DFT results

Compound	System	Functional	Remark	net charge on C from ground-state IAO population analysis [e]
SiO2/4H-SiC(11-20) interface	C atom (bonded to 3 Si at 1.78 to 1.79 Å; 2.1 Å from the defect's centre; 3.5 Å into the 4H-SiC from the interface) at a Si vacancy (charge -3; spin moment 1 μB; 5.3 Å into the 4H-SiC from the interface) in a stack	HSE06	one small model of the interface	-1.18